Simulation summary

## PdGdGe2 (space group Cmcm, #63)
r2SCAN results
K0: 101 GPa